Task: estimate the r2SCAN result for H in an interstitial position adjacent to substitutional N in diamond (carbon) (charge +1, C3v symmetry).
Answer: bond length H-N (at the defect) 1.076 Å and net spin moment 1 μB